With LDA, we obtain for Ba2TiNbO6 (No. 123) a calculated band gap of 0.00 eV.
Calculations on the (100) surface plane of LaCuSb2 (No. 129) (4.3 Å thick layer) with PBEsol yield a work function of 4.11 eV.
With r2SCAN, we obtain for TaNbO5 (P21/m) a calculated band gap of 2.68 eV.
Calculations on the (100) surface plane of C54 TiSi2 (No. 70) (4.8 Å thick layer) with PBEsol yield a mean distance to the closest neighbouring atom of 2.448 angstrom, a height difference between the highest and lowest nuclei in the film of 3.452 angstrom and a minimum interatomic distance of 2.427 angstrom.
Calculations on a Li dopant on a Co site (LiCo) in a sheet of CoCl2 (14.3% Li-doped) with PBEsol yield a net spin magnetisation per cell of 19 Bohr magnetons and a largest atomic spin magnetic moment of 2.501 Bohr magnetons.
With r2SCAN, we obtain for a neutral Cu antisite on the Al site (CuAl) in PtCuAl4 (No. 97) (supercell of 24 atoms) an electronic density of states near the Fermi level (within about 0.4 eV) of 0.343 states/eV per atom.
Calculations on a neutral vacant H site (VH) in Li2PdH4 (No. 139) (28-atom supercell, referenced to the pure elements) with PBEsol yield a formation enthalpy of 1.19 eV.
With PBEsol+D3(BJ), we obtain for a Cd dopant on a Sb site (CdSb) in rhombohedral Sb2Te3 (No. 166) (on 1 of 14 sublattice sites) (remark: doubtful: it includes the strain energy of another functional's geometry) an energy of substitution of -0.08 eV.
With PET-OMat-S (machine-learned potential), we obtain for Fe4Co2NiPd (No. 51) (remark: doubtful: it relaxed to a cell whose proportions differ from the given one's by over 8%) an isotropic aggregate V_S of 2.432 km/s and a θ_D^el of 355.5 K.
With LDA, we obtain for the (110) surface plane of half-Heusler MgCuSn (8.8 Å thick layer) (remark: doubtful: it includes the strain energy of another functional's geometry) a surface formation energy of 1.07 J m-2.
Calculations on the (11-20) surface plane of CuPt-ordered GaP0.5As0.5 (9.7 Å thick layer) with HSE06@PBE yield a calculated band gap of 1.40 eV. Experimentally, bulk GaP0.5As0.5 (alloy, F-43m) has a band gap of 2.05 eV.
Calculations on a 2D slab of 4H-SnS2 (1-layer) with PBE+D3 yield an ionization potential of 7.09 eV. Experimentally, SnS2 (P-3m1) has an ionisation energy of 6.44 eV (single crystal, 300 K, slight surface contamination, possible band bending, XPS).